the Bethe-Salpeter equation (on r²SCAN's bands, from HSE06's gap) predicts that lithium niobite (LiNbO2) (gap: HSE06) has a photon energy of the first bright exciton (counted from HSE06's gap) of 2.22 eV. DFT-r2SCAN gives Nb5Si3 (space group I4/mcm) an energy of the cheapest swap of two unlike atoms of 3.67 eV.